First-principles data

formula, space group, functional, result
Sc2Nb2C3, C2/m, DFT-r2SCAN, electric field gradient V_zz at Sc -2.29 ×10²¹ V/m²; asymmetry parameter η of the Sc EFG tensor 0.50; Sc NQCC (absolute value) 12.2 MHz; highest nuclear quadrupole resonance frequency of scandium 2.54 MHz; electric field gradient V_zz at Nb 8.44 ×10²¹ V/m²; asymmetry parameter η of the Nb EFG tensor 0.17
Ce2AcCuN4, Cmcm, DFT-r2SCAN, electric field gradient V_zz at Ac -15.7 ×10²¹ V/m²; asymmetry parameter η of the Ac EFG tensor 0.58